At the hybrid DFT (HSE06) level, Sc<sub>2</sub>BiSbO<sub>8</sub> [Immm, #71] shows a mean distance from Sb to its 6 nearest neighbours of 1.996 Å.